DFT results

At the r²SCAN level, an O atom (bonded to 3 In; 3.06 Å from the defect) at interstitial H (charge +1; as a hydroxyl; nearest metals In at 2.5 Å, In at 2.7 Å, Zn at 2.8 Å, In at 2.9 Å and In at 3.0 Å) in a-In–Ga–Zn–O with cation ratio In:Ga:Zn = 5:1:3 (remark: not checked against measurements; a learned potential made the glass; without the cell's charged background, about 0.2 eV higher per unit of positive charge; with the core hole its sign may differ) shows an initial-state O 1s binding-energy shift (relative to its element's mean in the defect-free film) of 0.00 eV and an initial-state O 1s binding-energy shift (relative to the same atom without the defect) of 0.04 eV.
According to r²SCAN, an O atom (bonded to 1 Ga and 2 Zn; 1.91 Å from the defect) at interstitial H (charge -1; as a hydroxyl; nearest metals Ga at 2.5 Å, In at 2.7 Å, Ga at 2.8 Å, In at 3.0 Å and Zn at 3.1 Å) in a-In–Ga–Zn–O with cation ratio In:Ga:Zn = 1:1:2 (remark: not checked against measurements; a learned potential made the glass; the structure isn't a minimum in HSE06; metals trap two of the electrons, and in HSE06 such forms are almost never as stable as charge +1; includes a lasting rearrangement of the glass; without the cell's charged background, about 0.2 eV higher per unit of positive charge; with the core hole its sign may differ) has an initial-state O 1s binding-energy shift (relative to its element's mean in the defect-free film) of -0.13 eV and an initial-state O 1s binding-energy shift (relative to the same atom without the defect) of 0.15 eV.
At the r²SCAN level, an O atom (bonded to 2 In and 2 Zn; 3.48 Å from the defect) at interstitial H (charge -1; as H on metal; nearest metals Zn at 1.7 Å, In at 1.9 Å, In at 2.6 Å, Zn at 2.7 Å and In at 3.0 Å) in a-In–Ga–Zn–O with cation ratio In:Ga:Zn = 2:1:1 (remark: not checked against measurements; a learned potential made the glass; usually not the lowest form at this charge; without the cell's charged background, about 0.2 eV higher per unit of positive charge; with the core hole its sign may differ) shows an initial-state O 1s binding-energy shift (relative to its element's mean in the defect-free film) of -0.27 eV and an initial-state O 1s binding-energy shift (relative to the same atom without the defect) of 0.00 eV.
At the r²SCAN level, an O atom (bonded to 4 In; 3.41 Å from the defect) at an O vacancy (charge +2; the missing O was bonded to 4 In; nearest metals In at 2.3 Å, In at 2.3 Å, In at 2.5 Å, In at 2.6 Å and Ga at 3.7 Å) in a-In–Ga–Zn–O with cation ratio In:Ga:Zn = 4:1:1 (remark: not checked against measurements; a learned potential made the glass; without the cell's charged background, about 0.2 eV higher per unit of positive charge; with the core hole its sign may differ) shows an initial-state O 1s binding-energy shift (relative to its element's mean in the defect-free film) of -0.23 eV and an initial-state O 1s binding-energy shift (relative to the same atom without the defect) of 0.23 eV.
At the r²SCAN level, an O atom (bonded to 3 In; to 4 In without the defect; 3.97 Å from the defect) at interstitial H (charge -1; as H on metal; nearest metals In at 1.9 Å, In at 1.9 Å, In at 3.0 Å, In at 3.1 Å and In at 3.4 Å) in amorphous indium zinc oxide with an atomic In:Zn ratio of 2:1 (remark: not checked against measurements; a learned potential made the glass; the structure isn't a minimum in HSE06; usually not the lowest form at this charge; without the cell's charged background, about 0.2 eV higher per unit of positive charge; with the core hole its sign may differ) shows an initial-state O 1s binding-energy shift (relative to its element's mean in the defect-free film) of -0.79 eV and an initial-state O 1s binding-energy shift (relative to the same atom without the defect) of -0.12 eV.
According to r²SCAN, an O atom (bonded to 2 Ga and 2 Zn; 3.07 Å from the defect) at interstitial H (charge -1; as a hydroxyl; nearest metals Zn at 2.5 Å, Zn at 2.6 Å, Ga at 2.7 Å, Zn at 2.8 Å and Ga at 3.2 Å) in a-InGaZnO4 obtained at a quenching rate of 3 K ps⁻¹ (remark: not checked against measurements; a learned potential made the glass; metals trap two of the electrons, and in HSE06 such forms are almost never as stable as charge +1; includes a lasting rearrangement of the glass; without the cell's charged background, about 0.2 eV higher per unit of positive charge; with the core hole its sign may differ) has an initial-state O 1s binding-energy shift (relative to its element's mean in the defect-free film) of 0.01 eV and an initial-state O 1s binding-energy shift (relative to the same atom without the defect) of -0.03 eV.
According to r²SCAN, an O atom (bonded to 2 Ga; 3.01 Å from the defect) at an O vacancy holding one H (charge +1; as H on metal; the missing O was bonded to 4 Ga; nearest metals Ga at 1.8 Å, Ga at 2.1 Å, Ga at 2.2 Å, Ga at 2.3 Å and Ga at 3.4 Å) in Ga2O3 with an amorphous structure (remark: not checked against measurements; a learned potential made the glass; without the cell's charged background, about 0.2 eV higher per unit of positive charge; with the core hole its sign may differ) has an initial-state O 1s binding-energy shift (relative to its element's mean in the defect-free film) of -0.48 eV and an initial-state O 1s binding-energy shift (relative to the same atom without the defect) of -0.01 eV.
According to r²SCAN, an O atom (bonded to 2 In and 2 Zn; 2.93 Å from the defect) at an O vacancy holding one H (charge +1; as H on metal; the missing O was bonded to 1 In and 3 Zn; nearest metals Zn at 1.8 Å, In at 2.1 Å, Zn at 2.4 Å, Zn at 2.4 Å and In at 3.6 Å) in a-In–Ga–Zn–O with cation ratio In:Ga:Zn = 5:1:6 (remark: not checked against measurements; a learned potential made the glass; without the cell's charged background, about 0.2 eV higher per unit of positive charge; with the core hole its sign may differ) has an initial-state O 1s binding-energy shift (relative to its element's mean in the defect-free film) of -0.15 eV and an initial-state O 1s binding-energy shift (relative to the same atom without the defect) of 0.00 eV.
At the r²SCAN level, an O atom (bonded to 1 In and 3 Zn; 3.97 Å from the defect) at interstitial H (charge -1; as H on metal; nearest metals Zn at 1.7 Å, Zn at 1.8 Å, Zn at 2.5 Å, Zn at 2.6 Å and Zn at 3.0 Å) in amorphous indium zinc oxide with an atomic In:Zn ratio of 1:3 (remark: not checked against measurements; a learned potential made the glass; usually not the lowest form at this charge; includes a lasting rearrangement of the glass; without the cell's charged background, about 0.2 eV higher per unit of positive charge; with the core hole its sign may differ) shows an initial-state O 1s binding-energy shift (relative to its element's mean in the defect-free film) of 0.03 eV and an initial-state O 1s binding-energy shift (relative to the same atom without the defect) of 0.07 eV.
According to r²SCAN, an O atom (neighbours Ga at 1.86 Å (which has 4 O), In at 2.06 Å (5 O), In at 2.17 Å (3 O); 3.22 Å from the defect) at an O vacancy (charge 0; the missing O was bonded to 3 In; nearest metals In at 1.4 Å, In at 2.1 Å, In at 2.2 Å, In at 3.2 Å and In at 3.6 Å) in a-In–Ga–Zn–O with cation ratio In:Ga:Zn = 10:1:1 (remark: not checked against measurements; a learned potential made the glass; with the core hole its sign may differ) has an initial-state O 1s binding-energy shift (relative to its element's mean in the defect-free film) of 0.43 eV and an initial-state O 1s binding-energy shift (relative to the same atom without the defect) of -0.42 eV.
At the r²SCAN level, an O atom (bonded to 2 Ga and 1 Zn; 3.31 Å from the defect) at interstitial H (charge +1; as a hydroxyl; nearest metals Zn at 2.4 Å, Zn at 2.5 Å, In at 2.6 Å, Ga at 2.6 Å and In at 2.7 Å) in a-In–Ga–Zn–O with cation ratio In:Ga:Zn = 1:3:2 (remark: not checked against measurements; a learned potential made the glass; without the cell's charged background, about 0.2 eV higher per unit of positive charge; with the core hole its sign may differ) shows an initial-state O 1s binding-energy shift (relative to its element's mean in the defect-free film) of 0.28 eV and an initial-state O 1s binding-energy shift (relative to the same atom without the defect) of 0.17 eV.
At the r²SCAN level, an O atom (bonded to 4 In; 3.69 Å from the defect) at an O vacancy holding two H (charge 0; as two H on metals; the missing O was bonded to 3 In and 1 Zn; nearest metals Zn at 1.9 Å, In at 2.1 Å, In at 2.2 Å, In at 2.7 Å and Zn at 3.2 Å) in amorphous indium zinc oxide with an atomic In:Zn ratio of 1:1 (remark: not checked against measurements; a learned potential made the glass; with the core hole its sign may differ) shows an initial-state O 1s binding-energy shift (relative to its element's mean in the defect-free film) of -0.08 eV and an initial-state O 1s binding-energy shift (relative to the same atom without the defect) of 0.01 eV.
According to r²SCAN, an O atom (bonded to 2 Ga and 2 Zn; 2.81 Å from the defect) at an O vacancy holding one H (charge -1; as H on metal; the missing O was bonded to 2 Ga and 2 Zn; nearest metals Ga at 1.8 Å, Zn at 2.6 Å, Zn at 2.8 Å, Zn at 3.3 Å and Zn at 3.4 Å) in amorphous Ga-Zn oxide (Ga:Zn = 1:2) (remark: not checked against measurements; a learned potential made the glass; metals trap two of the electrons, and in HSE06 such forms are almost never as stable as charge +1; includes a lasting rearrangement of the glass; without the cell's charged background, about 0.2 eV higher per unit of positive charge; with the core hole its sign may differ) has an initial-state O 1s binding-energy shift (relative to its element's mean in the defect-free film) of 0.44 eV and an initial-state O 1s binding-energy shift (relative to the same atom without the defect) of -0.21 eV.
At the r²SCAN level, an O atom (bonded to 2 In, 1 Ga and 1 Zn; 3.28 Å from the defect) at an O vacancy (charge +2; the missing O was bonded to 2 In and 2 Ga; nearest metals In at 2.2 Å, Ga at 2.2 Å, Ga at 2.3 Å, In at 2.4 Å and In at 3.0 Å) in amorphous In-Ga-Zn oxide (In:Ga:Zn = 3:2:1) (remark: not checked against measurements; a learned potential made the glass; includes a lasting rearrangement of the glass; without the cell's charged background, about 0.2 eV higher per unit of positive charge; with the core hole its sign may differ) shows an initial-state O 1s binding-energy shift (relative to its element's mean in the defect-free film) of 0.26 eV and an initial-state O 1s binding-energy shift (relative to the same atom without the defect) of -0.14 eV.
At the r²SCAN level, an O atom (bonded to 1 In, 1 Ga and 2 Zn; 3.38 Å from the defect) at an O vacancy (charge 0; the missing O was bonded to 2 In and 1 Zn; nearest metals Zn at 1.7 Å, In at 1.9 Å, In at 2.1 Å, In at 3.3 Å and Zn at 3.5 Å) in amorphous In-Ga-Zn oxide (In:Ga:Zn = 2:1:3) (remark: not checked against measurements; a learned potential made the glass; it may ionize in a larger cell; with the core hole its sign may differ) shows an initial-state O 1s binding-energy shift (relative to its element's mean in the defect-free film) of -0.11 eV and an initial-state O 1s binding-energy shift (relative to the same atom without the defect) of -0.05 eV.
According to r²SCAN, an O atom (bonded to 1 Ga and 2 Zn; 3.04 Å from the defect) at an O vacancy (charge +2; the missing O was bonded to 3 In and 1 Ga; nearest metals Ga at 2.2 Å, In at 2.3 Å, In at 2.4 Å, In at 2.5 Å and Zn at 3.2 Å) in amorphous In-Ga-Zn oxide (In:Ga:Zn = 3:1:2) (remark: not checked against measurements; a learned potential made the glass; without the cell's charged background, about 0.2 eV higher per unit of positive charge; with the core hole its sign may differ) has an initial-state O 1s binding-energy shift (relative to its element's mean in the defect-free film) of -0.11 eV and an initial-state O 1s binding-energy shift (relative to the same atom without the defect) of 0.15 eV.